Calculated properties

Q: What does r2SCAN meta-GGA give for palladium monosilicide (PdSi) (Pnma) (MnP-type structure, axes b < a < c, in shear on (010) along [100], other stresses relaxed)?
A: The energy increase ΔE relative to the unsheared crystal at 1.4% shear strain is 0.7 meV per atom, the energy increase ΔE relative to the unsheared crystal at 3.5% shear strain is 4.6 meV per atom, the energy increase ΔE relative to the unsheared crystal at 7% shear strain is 17.8 meV per atom, the energy increase ΔE relative to the unsheared crystal at 10.5% shear strain is 38.0 meV per atom, the energy increase ΔE relative to the unsheared crystal at 14% shear strain is 63.3 meV per atom and the energy increase ΔE relative to the unsheared crystal at 17.5% shear strain is 90.7 meV per atom.

Q: What does G0W0@ωB97X-D3(BJ)//ωB97X-D3(BJ) give for gaseous CoF2Cl (name: chlorodifluorocobalt) (remark: not checked against measurements)?
A: The ionisation energy of occupied level 7, counted from the highest, degenerate levels grouped is 14.4 eV, the ionisation energy of occupied level 8, counted from the highest, degenerate levels grouped is 14.8 eV, the ionisation energy of occupied level 9, counted from the highest, degenerate levels grouped is 14.8 eV, the ionisation energy of occupied level 10, counted from the highest, degenerate levels grouped is 15.2 eV, the ionisation energy of occupied level 11, counted from the highest, degenerate levels grouped is 15.4 eV and the ionisation energy of occupied level 12, counted from the highest, degenerate levels grouped is 15.6 eV.

Task: estimate the HSE06 on r2SCAN geometries result for an O atom (bonded to 2 In, 1 Ga and 1 Zn; 3.14 Å from the defect) at an O vacancy holding two H (charge 0; as two H on metals; the missing O was bonded to 1 In, 1 Ga and 2 Zn; nearest metals Zn at 1.9 Å, Zn at 2.0 Å, In at 2.2 Å, Ga at 2.3 Å and Ga at 3.6 Å) in amorphous indium gallium zinc oxide with an atomic ratio of In:Ga:Zn = 1:4:1 (remark: such values missed their lab check; a learned potential made the glass; includes a lasting rearrangement of the glass).
Answer: electric quadrupole coupling constant C_Q of the O-17 nucleus -2.49 MHz

Task: estimate the CCSD(T)//ωB97X-D3(BJ) result for gas-phase e⁻ + AlF3(C5H5N) → AlF3 + [C5H5N]⁺ + 2 e⁻ (py: pyridine) (remark: not checked against measurements).
Answer: thermochemical reaction threshold ΔE(0 K) 11.03 eV

Q: What does r2SCAN meta-GGA give for polar orthorhombic (Pca21) Hf0.5Zr0.5O2 with S on 1.56% of the anion sites (stress-free, one quasi-random Hf16Zr16O63S cell, single domain, axis 1 the long one and 3 along the polarization as counted from fluorite) (remark: not checked against measurements)?
A: The stiffness coefficient C11 is 363 GPa, the stiffness coefficient C22 is 387 GPa, the stiffness coefficient C33 is 376 GPa, the stiffness coefficient C23 is 126 GPa, the stiffness coefficient C13 is 103 GPa and the stiffness coefficient C12 is 142 GPa.

Q: What does ωB97M-V//r2SCAN+rVV10 give for the reaction O-Sn(iPr)(NMe2)2* + H2O → O-Sn(iPr)(NMe2)(OH)* + HNMe2 (co-reactant's ligand exchange; following O-H* + Sn(iPr)(NMe2)3 → O-Sn(iPr)(NMe2)2* + HNMe2; the grafted Sn is bonded to one O of the surface) on bixbyite In2O3(111) ALD starting surface with 3.4 bridging hydroxyls (OH) per nm² (1.78 nm² cell) (remark: not checked against measurements)?
A: The adsorption energy before reaction (negative if bound) is -0.73 eV, the net reaction energy including product desorption, from separated reactants to separated products is 0.30 eV, the reaction energy from separated reactants to separated products, best site found is -0.07 eV, the E_rxn with the gaseous product still adsorbed, relative to the separated reactants is -1.15 eV and the desorption energy of the gaseous product is 1.45 eV.

Task: estimate the harmonic transition-state theory on optB88-vdW//rev-vdW-DF2 result for the reaction Mo((CH3)3CN)2(NH)* → Mo((CH3)3CNH)((CH3)3CN)N* on Mo/N-terminated β-Mo2N(001) (remark: the same calculation in rev-vdW-DF2 missed its lab check on barriers).
Answer: 200 °C forward rate constant, log10(k/s⁻¹) -3.1, 300 °C forward rate constant, log10(k/s⁻¹) -0.2, 400 °C forward rate constant, log10(k/s⁻¹) 1.8 and log₁₀ of the backward rate constant k_b (s⁻¹) at 300 °C 1.0

Q: What does DFT (PBEsol) give for NaCl-type CaO with 8 Be substituted for Ca per 16 formula units (one quasi-random cell, stress-free, space group P1, pseudocubic axes a ≤ b ≤ c) (remark: the same calculation in r2SCAN+rVV10 missed its lab check; the rock-salt cell is probably only metastable; the rock-salt cell is partly reconstructed)?
A: The wavenumber of the soft transverse optical phonon polarised along a is 112 cm⁻¹, the soft-mode frequency ω_s in the b direction is 112 cm⁻¹, the soft-mode frequency along the c axis is 119 cm⁻¹, the Δε_soft/ε_ion along a is 0.11, the relative weight of the soft mode in the phonon part of the permittivity (E ∥ b) is 0.16 and the soft-mode share of the c-axis lattice permittivity is 0.09.

Q: What does r2SCAN meta-GGA give for a Ga atom (bonded to 4 O; 3.54 Å from the defect) at interstitial H (charge +1; as a hydroxyl; nearest metals Ga at 2.4 Å, Zn at 2.4 Å, Ga at 3.0 Å, Zn at 3.1 Å and Zn at 3.5 Å) in amorphous Ga-Zn-O with Ga:Zn = 1:1 (remark: not checked against measurements; a learned potential made the glass; without the cell's charged background, about 0.2 eV higher per unit of positive charge; with the core hole its sign may differ)?
A: The Ga 1s binding energy shift in the initial-state approximation, relative to the Ga mean in the pristine film is -0.05 eV and the initial-state Ga 1s core-level binding energy shift relative to the same atom in the defect-free structure is -0.11 eV.

Q: What does r2SCAN meta-GGA give for a free-standing 0.68 nm thick (112) film of NbAs (I41md) (6 atomic layers, unlike faces with the top one Nb-terminated, with 3.2 Cl atoms/nm² adsorbed in an ordered layer on the top face, 300 K, current along [1-10], by projection on atomic spheres) (remark: magnetic here, unlike the bulk, perhaps spuriously; functionals differ widely on its moments; very sensitive to the Fermi level)?
A: The fraction of the ballistic conductance carried by layer 6 from the top (As) is 1.7 %.

Task: estimate the HSE06 ΔSCF on r2SCAN+rVV10 geometries result for a C atom (bonded to 3 H and C; 2.4 Å above the adsorbate-free surface's top heavy atom; one of 2 alike) of intact adsorbed AlEt3 on bare AlN(10-10) (coverage 1.08 per nm²) (remark: its lab check passed, but had no case like this; partly dissociated, with a bond stretched by over 18%; at best metastable, as a reacted form is lower).
Answer: E_B(C 1s) (adsorbate-free surface E_vac = 0, calibrated to one experimental line) 289.86 eV

Q: What does PBEsol on HSE06 geometries give for Si on Y's site in cubic Y2O3 (Ia-3) (charge 0, spin 1/2, on the Y site with 6 O at a mean 2.28 Å, about C1 symmetry, nucleus: O with 4 Y at 2.25 to 2.30 Å, 4.2 Å from the atom with the most spin) (remark: this charge is never the stable one)?
A: The ¹⁷O Fermi contact term is -8.13 MHz, the ¹⁷O anisotropic HFCC A_aniso (A∥ = A_iso + 2A_aniso) is -1.58 MHz, the ¹⁷O NQCC is -0.82 MHz and the N↑ − N↓ in the atom's Voronoi cell is 0.034 electrons.

Q: What does HSE06 ΔSCF on r2SCAN+rVV10 geometries give for a C atom (in C9H21O3Ti; bonded to H, O and 2 C; one of 3 alike) of the adsorbed product of the step O-H* + Ti(OiPr)4 → O-Ti(OiPr)3* + iPrOH on HfO2 (amorphous, 6.7 surface OH per nm²) (coverage 0.84 per nm²) (remark: not checked against measurements; one small patch, and a learned potential made the glass; the product may have lower forms)?
A: The core-level C 1s binding-energy shift (relative to C bonded to H, O and 2 C in gaseous Ti(OiPr)4) is -1.00 eV.

Q: What does HSE06 hybrid DFT give for Co substituting for Si (Co(Si)) in sinoite (disilicon dinitride oxide) (charge -1, spin 2, about C1 symmetry, nucleus: N with 2 Si at 1.68 Å and 1 Co at 1.88 Å, 1.88 Å from the atom with the most spin, mean of 2 alike)?
A: The isotropic part of the nitrogen-14 hyperfine tensor is 8.19 MHz, the nitrogen-14 anisotropic hyperfine parameter (A∥ − a)/2 is -1.23 MHz, the ¹⁴N quadrupole coupling constant e²qQ/h is -1.33 MHz, the asymmetry parameter of the electric-field-gradient (EFG) tensor is 0.42, the N↑ − N↓ in the atom's Voronoi cell is 0.183 electrons and the spin-up minus spin-down s occupation in the atom's PAW sphere is 0.013 electrons.

Q: What does HSE06 (partly with r2SCAN force constants) + T-matrix and Boltzmann transport give for interstitial B in zinc-blende GaP (F-43m) (charge +1, no free-carrier scattering, 1e20 defects/cm³, 300 K, relaxation-time approximation) (remark: the same calculation in r2SCAN missed its lab check on dopants that give free carriers; the defect's scattering is probably a little low; from a small supercell, whose images affect the defect strongly)?
A: The frequency below which phonons contribute 50% of κ_L is 1.3 THz and the cutoff phonon mean free path for 50% accumulation of κ_lat is 300 nm.

Q: What does r2SCAN+rVV10//rev-vdW-DF2 give for the reaction Ru(cymene)(tmm)* → Ru(tmm)* + cymene* on Ru(0001) precovered with 7.5 O per nm² (1.59 nm² cell, cymene: p-cymene, tmm: trimethylenemethane) (remark: the same calculation in rev-vdW-DF2 missed its lab check on clean surfaces' barriers; the path may rise further; only an estimate, as no saddle converged)?
A: The activation energy (E_a) relative to the adsorbed reactant state is 1.64 eV.

Task: estimate the ωB97M-V//ωB97X-D3(BJ) result for gaseous Cr(CO)4(PF3) (name: tetracarbonyl(trifluorophosphine)chromium).
Answer: Cr(3d) character of the hole left by vertical ionisation 73 %, O(2p) character of the hole left by vertical ionisation 15 %, C(2p) character of the hole left by vertical ionisation 9 % and √⟨r²⟩ of the orbital emptied upon vertical ionization 1.6 Å

Task: estimate the HSE06 on r2SCAN geometries result for a Zn atom (bonded to 4 O at 1.91 to 2.05 Å) in amorphous Ga-Zn-O with Ga:Zn = 2:1 (defect-free, quenched sample 6) (remark: such values missed their lab check; a learned potential made the glass).
Answer: electric quadrupole interaction constant C_Q(⁶⁷Zn) 22.8 MHz

Task: estimate the r2SCAN meta-GGA result for a free-standing 1.22 nm thick (100) film of PtAl (P213) (10 atomic layers, both faces Al/Pt-terminated and cut 0.92 Å above the next Al/Pt layer, with 4.2 F atoms/nm² adsorbed in an ordered layer on the top face, 300 K, current along the less conductive in-plane <100> axis, by projection on atomic spheres).
Answer: relative contribution of adsorbed fluorine to the ballistic conductance 1.0 %, proportion of the total ballistic conductance G_bal on the Al and Pt atoms of plane 1 from the top 10.6 %, proportion of the total ballistic conductance G_bal on the Al and Pt atoms of plane 2 from the top 12.5 %, proportion of the total ballistic conductance G_bal on the Al and Pt atoms of plane 3 from the top 9.7 %, proportion of the total ballistic conductance G_bal on the Al and Pt atoms of plane 4 from the top 9.4 % and proportion of the total ballistic conductance G_bal on the Al and Pt atoms of plane 5 from the top 8.3 %

Task: estimate the r2SCAN meta-GGA result for an In atom (neighbours O at 2.12, 2.15, 2.18, 2.21 and 2.22 Å; H at 1.80 Å; nearest metal In at 3.00 Å; 1.8 Å from the defect) at an O vacancy with one H 4.0 Å away (charge -1; as H on metal; the missing O was bonded to 4 In; the metals nearest to the vacant site are In at 1.7 Å, In at 1.9 Å, In at 2.0 Å, Zn at 3.7 Å and Ga at 3.8 Å) in amorphous In-Ga-Zn oxide (In:Ga:Zn = 4:1:1) (remark: not checked against measurements; a learned potential made the glass; metals trap two of the electrons, and in HSE06 such forms are almost never as stable as charge +1; without the cell's charged background, about 0.2 eV higher per unit of positive charge; with the core hole its sign may differ).
Answer: In 1s binding energy shift in the initial-state approximation, relative to the In mean in the pristine film -0.07 eV and initial-state In 1s core-level binding energy shift relative to the same atom in the defect-free structure 0.08 eV

Task: estimate the rev-vdW-DF2 result for the cleavage of adsorbed SiHCl3 to adsorbed SiHCl2 plus adsorbed Cl on Ru/Si-terminated CsCl-type RuSi(110) precovered to 6.2 CO per nm² (0.97 nm² cell) (remark: this method missed its lab check on clean surfaces' barriers; DFT didn't follow the whole path; the clean surface's value is doubtful).
Answer: transition-state destabilization relative to the clean surface, both energies referenced to the gas (positive = less stable) 0.53 eV

Q: What does RPBE//r2SCAN+rVV10 give for the reaction O-Sn(tBu)(NMe2)2* + NH3 → O-Sn(tBu)(NH2)(NMe2)* + HNMe2 (co-reactant's ligand exchange; following O-H* + Sn(tBu)(NMe2)3 → O-Sn(tBu)(NMe2)2* + HNMe2; the grafted Sn is bonded to one O of the surface) on (101) face of α-cristobalite (SiO2) bearing 4.9 single silanols (≡Si–OH) per square nanometre (1.63 nm² cell) (remark: not checked against measurements)?
A: The reactant adsorption energy (negative if bound) is -0.31 eV, the reaction energy after byproduct desorption, relative to the separated reactants is -0.39 eV, the net energy change for adsorption plus surface reaction, starting from separated reactants and excluding product desorption is -0.45 eV and the desorption energy of the gas-phase product is 0.06 eV.

Q: What does r2SCAN on HSE06 geometries give for the Ni interstitial neighboring a substitutional B impurity (Ni(i)–B(Si)) in silicon (Si) (charge 0, spin 1/2, about Cs symmetry, nucleus: B with 4 Si at 2.07 to 2.17 Å and 1 Ni at 2.10 Å, part of the defect, 2.1 Å from the atom with the most spin) (remark: another electronic state than HSE06's; in a test radical the isotropic part was over 25% off the all-electron value)?
A: The isotropic ¹¹B hyperfine coupling constant is -5.70 MHz and the ¹¹B anisotropic hyperfine constant b (A∥ = a + 2b) is -0.79 MHz.

Q: What does harmonic transition-state theory on r2SCAN+rVV10//rev-vdW-DF2 give for the surface reaction CCHCHCC_ads → CHCC_ads + CHC_ads over Cu(111) (remark: the same calculation in rev-vdW-DF2 missed its lab check on barriers)?
A: The 200 °C forward rate constant, log10(k/s⁻¹) is -5.7, the 300 °C forward rate constant, log10(k/s⁻¹) is -2.3, the 400 °C forward rate constant, log10(k/s⁻¹) is 0.0 and the log10 of the backward rate constant in site⁻¹ s⁻¹ at 300 °C and unit coverages is 6.4.

Task: estimate the harmonic transition-state theory on rev-vdW-DF2 result for Cl elimination from Mo((CH3)3CN)2Cl2* to Mo((CH3)3CN)2Cl* + Cl* on the Si-covered (11.4 per nm²) (110) face of molybdenum (1.75 nm² cell) (remark: this method missed its lab check on clean surfaces' barriers; the surface itself rearranges; may be too fast, as any rise to the separated fragments isn't counted).
Answer: log10 of the reactive sticking probability at 300 °C 0.0

Task: estimate the ωB97M-V without VV10//ωB97X-D3(BJ) result for gaseous Mo(CO)5(py) (name: pentacarbonyl(pyridine)molybdenum) (remark: not checked against measurements).
Answer: mean static electronic polarizability volume α′ 28.5 Å³

Task: estimate the r2SCAN meta-GGA result for an extra Co atom in amorphous La2Hf2O7 (charge +2, mean over cells) (remark: a learned potential made the glass).
Answer: Bader charge of Co at the highest-energy point of the migration path 1.21 e, net spin moment at the migration saddle point 3 Bohr magnetons, nearest-neighbor distance of Co at the transition state of migration 1.90 Å and strain energy of the glass at the transition state of migration 3.70 eV

Q: What does DFT-LDA give for HfO2:La (Pca2₁, 12.5% cation-site substitution, 3.12% of O sites vacant for charge balance) (clamped to the polar phase's (111) plane at +2% biaxial strain, in its own lowest orientation, one quasi-random Hf28La4O62 cell) (remark: not checked against measurements; the best-oriented polar phase is strongly distorted)?
A: The shortest cell edge in the pseudocubic setting is 5.125 Å, the pseudocubic lattice parameter b_pc, with a_pc ≤ b_pc ≤ c_pc is 5.130 Å and the length of the longest pseudocubic cell edge is 5.215 Å.

Q: What does HSE06 hybrid DFT give for Be substituting for Hf (Be(Hf)) in ordered Hf0.5Zr0.5O2 (P21) (an ordered alloy, with the pure elements as reservoirs) (remark: a hybrid suits this metal reservoir poorly; not checked against measurements)?
A: The E_form (E_F at midgap) is 5.60 eV, the thermodynamically stable charge state at E_F = E_VBM + E_g/2 is -2 e, the formation energy at the VBM for charge state 0 is 8.13 eV and the formation energy at the VBM for charge state -2 is 11.33 eV.

Q: What does HSE06 hybrid DFT give for the N interstitial (N(i)) in ordered Mg0.75Cd0.25Te (P-43m) (an ordered alloy) (remark: a lower state may be missing; spin-orbit coupling matters here, and is left out; the host's gap may be too narrow; this method missed its lab check)?
A: The E(0/+1) - E_VBM is 0.64 eV, the E_CBM - E(0/+1) is 2.11 eV, the E(−1/0) - E_VBM is 1.30 eV and the E_CBM - E(−1/0) is 1.45 eV.

Task: estimate the r2SCAN meta-GGA result for the (10-10) surface of HfB2 (P6/mmm) (AlB2-type structure, 16.3 Å slab, relaxed in the 1×1 cell, cut between atomic planes 0.91 Å apart, with Hf outermost on one side and B on the other, on the side cut with B outermost, for the B atom 0.53 Å below the outermost atom) (remark: r2SCAN probably overstates the clean faces' magnetism).
Answer: outward relaxation relative to the bulk-terminated position 0.08 Å, magnitude of the lateral shift from the unrelaxed bulk position 0.00 Å, Bader effective charge Q -0.01 e and closest B–B separation 1.656 Å

Q: What does LC-ωPBE-D3(BJ)/SMD//B3LYP-D4 give for NH4⁺-assisted Si–N cleavage by aqueous HF2⁻ in the Si(CH3)(OH)2-NHSiH3 model of SiCN (3 further explicit waters, etchant at 1 mol/L, its parts already together, associative path) (remark: this method missed its lab check; the change with temperature is unreliable; ωB97M-V's Si-N barriers are far below those from measured etch rates)?
A: The base-10 logarithm of the per-bond Eyring rate in s⁻¹ at 80 °C and a pre-associated etchant concentration of 1 mol L⁻¹ is 2.2.